[HSEsol] WC-type zirconium monosulfide (#187): calculated bandgap energy = 0.00 eV [experiment: ZrS (NaCl type, Fm-3m): band gap 0 eV (a metal, no gap)]
[HSE] ScCrN2 (Fmmm): calculated bandgap energy = 2.33 eV